At the GGA-PBEsol level, diffusion of interstitial In in α-Al2O3 (path: the lowest for long-range travel along one line, charge +1) (remark: a rival form or path lies close; not checked against measurements) shows a lowest principal value of the migration dipole tensor, P_saddle − ⟨P_ground⟩ with the ground state averaged over its orientations (positive when it dilates the lattice) of -12.4 eV, a middle eigenvalue of ΔP = P_saddle − ⟨P_ground state⟩, with ⟨ ⟩ the average over orientations (positive for lattice expansion) of 4.3 eV and a largest principal value of the saddle-point elastic dipole tensor relative to the orientationally averaged ground-state dipole tensor (positive for lattice expansion) of 21.1 eV.
According to GGA-PBEsol, diffusion of interstitial C in MgO [Fm-3m, no. 225] (path: the lowest for long-range travel, charge 0) (remark: the supercell may bias an open shell's anisotropy; not checked against measurements) has a lowest principal value of the migration dipole tensor, P_saddle − ⟨P_ground⟩ with the ground state averaged over its orientations (positive when it dilates the lattice) of -9.2 eV, a middle eigenvalue of ΔP = P_saddle − ⟨P_ground state⟩, with ⟨ ⟩ the average over orientations (positive for lattice expansion) of 1.9 eV and a largest principal value of the saddle-point elastic dipole tensor relative to the orientationally averaged ground-state dipole tensor (positive for lattice expansion) of 9.9 eV.
At the HSE level, diffusion of interstitial vanadium in HfO2 [Pca2_1, no. 29] (path: the lowest for long-range travel along one line, charge +2) (remark: depends on the cell's size; the supercell may bias an open shell's anisotropy; not checked against measurements) shows a lowest principal value of the migration dipole tensor, P_saddle − ⟨P_ground⟩ with the ground state averaged over its orientations (positive when it dilates the lattice) of -20.1 eV, a middle eigenvalue of ΔP = P_saddle − ⟨P_ground state⟩, with ⟨ ⟩ the average over orientations (positive for lattice expansion) of -7.3 eV and a largest principal value of the saddle-point elastic dipole tensor relative to the orientationally averaged ground-state dipole tensor (positive for lattice expansion) of 12.7 eV.
At the r²SCAN level, diffusion of interstitial Ga in 4H-SiC (path: the lowest for long-range travel within one plane, charge +3) (remark: a rival form or path lies close; not checked against measurements) shows a lowest principal value of the migration dipole tensor, P_saddle − ⟨P_ground⟩ with the ground state averaged over its orientations (positive when it dilates the lattice) of -5.6 eV, a middle eigenvalue of ΔP = P_saddle − ⟨P_ground state⟩, with ⟨ ⟩ the average over orientations (positive for lattice expansion) of 0.0 eV and a largest principal value of the saddle-point elastic dipole tensor relative to the orientationally averaged ground-state dipole tensor (positive for lattice expansion) of 12.7 eV.
According to DD-r2SCAN, V_Si-mediated As_Si diffusion in c-Si (path: the lowest for long-range travel, charge 0) (remark: a rival form or path lies close; the same calculation in r2SCAN missed its lab check) has a lowest principal value of the migration dipole tensor, P_saddle − ⟨P_ground⟩ with the ground state averaged over its orientations (positive when it dilates the lattice) of -20.1 eV, a middle eigenvalue of ΔP = P_saddle − ⟨P_ground state⟩, with ⟨ ⟩ the average over orientations (positive for lattice expansion) of -2.2 eV and a largest principal value of the saddle-point elastic dipole tensor relative to the orientationally averaged ground-state dipole tensor (positive for lattice expansion) of 3.2 eV.
At the HSE level, diffusion of interstitial C in ZrHfO4 [Pc, no. 7] (an ordered alloy, path: the lowest for long-range travel along one line, charge +4) (remark: a rival form or path lies close; not checked against measurements) shows a lowest principal value of the migration dipole tensor, P_saddle − ⟨P_ground⟩ with the ground state averaged over its orientations (positive when it dilates the lattice) of -10.1 eV, a middle eigenvalue of ΔP = P_saddle − ⟨P_ground state⟩, with ⟨ ⟩ the average over orientations (positive for lattice expansion) of -8.1 eV and a largest principal value of the saddle-point elastic dipole tensor relative to the orientationally averaged ground-state dipole tensor (positive for lattice expansion) of 6.1 eV.
At the RPBE level, Mo migration by the vacancy mechanism in Al [Fm-3m] (path: the lowest for long-range travel, on Al's site, paired with a vacancy of Al) (remark: the same calculation in PBEsol missed its lab check) shows a lowest principal value of the migration dipole tensor, P_saddle − ⟨P_ground⟩ with the ground state averaged over its orientations (positive when it dilates the lattice) of -3.3 eV, a middle eigenvalue of ΔP = P_saddle − ⟨P_ground state⟩, with ⟨ ⟩ the average over orientations (positive for lattice expansion) of 1.3 eV and a largest principal value of the saddle-point elastic dipole tensor relative to the orientationally averaged ground-state dipole tensor (positive for lattice expansion) of 6.9 eV.
At the HSE level, V_La-mediated In_La diffusion in A-type La2O3 (path: the lowest for long-range travel within one plane, charge -3) (remark: a rival form or path lies close; not checked against measurements) shows a lowest principal value of the migration dipole tensor, P_saddle − ⟨P_ground⟩ with the ground state averaged over its orientations (positive when it dilates the lattice) of -6.9 eV, a middle eigenvalue of ΔP = P_saddle − ⟨P_ground state⟩, with ⟨ ⟩ the average over orientations (positive for lattice expansion) of -1.4 eV and a largest principal value of the saddle-point elastic dipole tensor relative to the orientationally averaged ground-state dipole tensor (positive for lattice expansion) of 8.5 eV.
At the r²SCAN level, V_O-mediated N_O diffusion in C-type Y2O3 (path: the lowest for long-range travel, charge +1) (remark: a rival form or path lies close; not checked against measurements) shows a lowest principal value of the migration dipole tensor, P_saddle − ⟨P_ground⟩ with the ground state averaged over its orientations (positive when it dilates the lattice) of -0.6 eV, a middle eigenvalue of ΔP = P_saddle − ⟨P_ground state⟩, with ⟨ ⟩ the average over orientations (positive for lattice expansion) of 4.3 eV and a largest principal value of the saddle-point elastic dipole tensor relative to the orientationally averaged ground-state dipole tensor (positive for lattice expansion) of 9.2 eV.
At the r²SCAN level, diffusion of interstitial Cu in quartz (SiO2) [P3_221, no. 154] (path: the lowest for long-range travel along one line, charge +1) (remark: not checked against measurements) shows a lowest principal value of the migration dipole tensor, P_saddle − ⟨P_ground⟩ with the ground state averaged over its orientations (positive when it dilates the lattice) of -1.4 eV, a middle eigenvalue of ΔP = P_saddle − ⟨P_ground state⟩, with ⟨ ⟩ the average over orientations (positive for lattice expansion) of 0.2 eV and a largest principal value of the saddle-point elastic dipole tensor relative to the orientationally averaged ground-state dipole tensor (positive for lattice expansion) of 1.9 eV.
At the r²SCAN level, Ag migration by the interstitial mechanism in β-Si3N4 [P63/m] (path: the lowest for long-range travel along one line, charge +1) (remark: not checked against measurements) shows a lowest principal value of the migration dipole tensor, P_saddle − ⟨P_ground⟩ with the ground state averaged over its orientations (positive when it dilates the lattice) of -0.3 eV, a middle eigenvalue of ΔP = P_saddle − ⟨P_ground state⟩, with ⟨ ⟩ the average over orientations (positive for lattice expansion) of 0.3 eV and a largest principal value of the saddle-point elastic dipole tensor relative to the orientationally averaged ground-state dipole tensor (positive for lattice expansion) of 0.3 eV.
According to r²SCAN, C migration by the interstitial mechanism in Ta [Im-3m] (path: the lowest for long-range travel) (remark: the same calculation in PBEsol missed its lab check) has a lowest principal value of the migration dipole tensor, P_saddle − ⟨P_ground⟩ with the ground state averaged over its orientations (positive when it dilates the lattice) of -4.1 eV, a middle eigenvalue of ΔP = P_saddle − ⟨P_ground state⟩, with ⟨ ⟩ the average over orientations (positive for lattice expansion) of 3.9 eV and a largest principal value of the saddle-point elastic dipole tensor relative to the orientationally averaged ground-state dipole tensor (positive for lattice expansion) of 3.9 eV.